DFT results

| formula | case | method | remark | result |
|---|---|---|---|---|
| Lu- and Ta-codoped o-Hf0.5Zr0.5O2 (Pca2₁), Lu at 12.5% and Ta at 12.5% of the cation sublattice | stress-free, one SQS (Hf12Zr12Lu4Ta4O64), homogeneous switching, polar layers become spacers and spacers become polar | r²SCAN | the same calculation in r2SCAN+rVV10 missed its lab check; another path to the same state is lower; real films switch at far lower fields | intrinsic coercive field from the path's steepest slope (forward) 11.5 MV/cm; intrinsic coercive field from the path's steepest slope (backward) 12.2 MV/cm |
| intermediate of the gas-phase ligand exchange Mo(CH2CHCH2)Cp(CO)2 + BH3 → MoHCp(CO)2 + BH2CH2CHCH2 | singlet state, old and new bonds both present | ωB97X-D3(BJ) | - | entropy at 298 K and 1 bar relative to the separated reactants -159.7 J/(mol K); Mo-B distance (additional bond between the two reactants) 2.84 Å; Mo-B Mayer bond order (additional bond between the two reactants) 0.21; total Hirshfeld charge on the first reactant's atoms 0.30 e |